Computed values

formula & space group & system & theory & remark & total energy per atom referenced to zero strain [meV atom⁻¹] & mean in-plane normal stress in the tension-positive convention [GPa] \\
\hline
Sr$_2$TiRuO$_6$ (strontium titanium ruthenium oxide) & #87 & +1.6% biaxial strain parallel to (001), zero out-of-plane strain & PBEsol & - & 7.886 & 6.679 \\
Ba$_2$SrTi$_3$O$_9$ (barium strontium titanium oxide) & #35 & -3.6% biaxial strain parallel to (010), zero out-of-plane strain & PET-OMat-S (machine-learned potential) & doubtful: the cell's symmetry or starting geometry may have kept it from a lower structure & 34.27 & -11.04 \\